First-principles data

crystal	symmetry	functional	mean nearest-neighbor distance d$_{NN}$(Sr) [Å]	mean nearest-neighbor distance d$_{NN}$(Ca) [Å]
strontium calcium arsenide Sr$_{7}$CaAs$_{4}$	C2/m, monoclinic	r2SCAN meta-GGA	3.199	3.248